## monoclinic Mg2 S3 Se1 Zn2 in Pm
PET-OMat-S (machine-learned potential) results
E_f: -1.08 eV atom⁻¹

## orthorhombic B3 N2 P1 in Cmcm
rVV10 results
E_f: -0.64 eV atom⁻¹

## monoclinic Ag1 Au1 Rb2 Se2 in C2/m
GGA-PBEsol results
E_f: -0.66 eV atom⁻¹

## cubic Au1 Cu1 Y2 in Fm-3m
LDA results
E_f: -0.59 eV atom⁻¹

## rhombohedral As1 Ga2 Te1 in R-3m
OFR2 results
E_f: -0.15 eV atom⁻¹

## hexagonal C2 Si1 W1 in P63mc
r²SCAN results
E_f: 0.24 eV atom⁻¹

## trigonal As1 Bi1 Mg2 Sr1 in P3m1
LDA results
remark: doubtful: it includes the strain energy of another functional's geometry
E_f: -0.79 eV atom⁻¹

## monoclinic Cu1 Nb1 Ru1 W1 in P2/m
optB88-vdW results
remark: doubtful: it includes the strain energy of another functional's geometry
E_f: 0.08 eV atom⁻¹

## tetragonal Nb1 Zn1 Zr1 in I4mm
HSE06 results
E_f: -0.03 eV atom⁻¹

## rhombohedral Cu1 La1 O3 in R-3c
LDA results
remark: doubtful: it includes the strain energy of another functional's geometry
E_f: -2.41 eV atom⁻¹

## tetragonal Ga5 P1 Sb4 in I-4
vdW-DF-cx results
E_f: -0.16 eV atom⁻¹

## tetragonal Cu1 Ga1 Zr4 in I422
LDA results
remark: doubtful: it includes the strain energy of another functional's geometry
E_f: -0.30 eV atom⁻¹